Calculated properties

| Formula | Symmetry | System | Theory | Remark | Surface energy [J/m²] |
|---|---|---|---|---|---|
| cubic AlIrRhZn | F-43m | (110) face, 10.5 Å thick layer | HSE06 hybrid DFT | doubtful: it includes the strain energy of another functional's geometry | 2.24 |